compound, space group, case, method, remark, isotropic ¹³C hyperfine coupling a [MHz], axial ¹³C hyperfine coupling b (A∥ = a + 2b) [MHz]
3C-SiC, F-43m, "Zn on Si's site, 3C polytype, charge +1, spin 3/2, about Td symmetry, nucleus: C with 4 Si at 1.89 Å, 2.95 Å from the atom with the most spin, mean of 12 alike", r2SCAN on HSE06 geometries, in a test radical the isotropic part was over 25% off the all-electron value, 4.20, 1.99